Computed values

r²SCAN+rVV10 predicts that Ir2AsPO8 in Imm2 (remark: doubtful: it includes the strain energy of another functional's geometry) has a ΔH_mix relative to IrAsO₄ (I41md) and IrPO₄ (I41md) of 8.470 meV/atom.